Simulation summary

HfCrCuS4 (#3); r2SCAN; hole mass (at 11° from a): 0.65 m_e; hole mass (at 11° from the normal to the ab plane): 2.3 m_e; hole mass (along b): 2.3 m_e
C13H16O4S2 (#4); r2SCAN+rVV10; hole mass (along b): 6.5 m_e; hole mass (at 19° from a): 14 m_e; hole mass (at 19° from the normal to the ab plane): 26 m_e